Simulation summary

When NbIr(101) on top of NiS(11-20), coincidence cell 2 is calculated with r2SCAN+rVV10, the work of separation is 3.13 J/m², the shortest distance across is 2.39 Å and the contact potential is -1.39 eV.
We ran r2SCAN+rVV10 on Ca(111) on top of Cu(111), coincidence cell 3 and found that its work of separation is 2.37 J/m², its shortest distance across is 2.65 Å and its contact potential is -1.65 eV.
When Cu$_3$Al(001) on top of YH$_2$(111) is calculated with r2SCAN+rVV10, the work of separation is 1.93 J/m², the shortest distance across is 1.73 Å and the contact potential is 1.92 eV.
When Cmcm Fe3Al2Si4(010) on P63/mmc Lu(10-11) is calculated with r2SCAN+rVV10, the work of separation is 3.32 J/m², the shortest distance across is 2.62 Å and the contact potential is 0.461 eV.